First-principles data

Task: estimate the DFT-PBE result for Sr_Ti (q = 0) in cubic TiSrO₃ (periodic cell with 40 atoms).
Answer: average outward displacement of the defect's nearest neighbors 0.175 angstrom and max. displacement of host atoms 0.175 angstrom

Task: estimate the DFT-r2SCAN result for Ga_Al (q = 0) in GaAl₂Li₃O₆ (C2/m) (periodic cell with 48 atoms).
Answer: average outward displacement of the defect's nearest neighbors 0.058 angstrom and max. displacement of host atoms 0.059 angstrom

Task: estimate the DFT-PBE result for v_Al (q = 0) (site 4 of 5) in Al₅N₂PAs₂ (R3m) (periodic cell with 30 atoms) (remark: doubtful: the result may have an error that comes from the set-up or the analysis).
Answer: average outward displacement of the defect's nearest neighbors 0.228 angstrom

Task: estimate the PBE+D3(BJ) result for Te_S (q = 0) (site 1 of 4) in Mo₃TiS₄Te₄ (P3m1) (periodic cell with 36 atoms).
Answer: average outward displacement of the defect's nearest neighbors 0.120 angstrom and max. displacement of host atoms 0.128 angstrom